crystal & symmetry & experiment & method & remark & site magnetic moment (max.) [Bohr magnetons] & spontaneous magnetization [T] & abs(P(E$_F$)) [%] & energy by which FM order is favored over the best competing order [meV per magnetic atom] \\
\hline
manganese arsenide & Fm$\bar{3}$m & MnAs (NiAs type, P63/mmc): ordered moment 3.4 μB (for Mn); MnAs (P63/mmc): saturation magnetisation 0.842 T (298 K) & DFT (r2SCAN) & - & 3.99 & 1.30 & 64 & 42 \\
Ga$_6$Mn$_6$Tm & Amm2 & - & DFT (r2SCAN) & 4f moments left out & 3.38 & 0.00 & 0.0 & -113.7 \\